With BEEF-vdW, we obtain for AlPtSr₂ [R3m, no. 160] (+2% uniaxial strain along [11-20]) a D(E) averaged from about 0.2 eV below to about 0.2 eV above EF of 0.847 states/eV per atom, a mean Fermi velocity ⟨vF⟩ of 4.073 10⁵ m/s and a uniaxial stress (tension positive) of 0.501 GPa.
Calculations on Rh₃Sc [Pm3̄m, no. 221] (on the lattice of TaRh3) with DFT-PBEsol yield a calculated E_gap of 0.00 eV.
Calculations on AuS₂Sc [P3m1, no. 156] with DFT (r2SCAN) yield an enthalpy of formation of -1.24 eV atom⁻¹.
With vdW-DF2, we obtain for Al₂InN₆Sc₃ [P3̄m1, no. 164] a mh* (harmonic average over directions) of 0.659 m_0.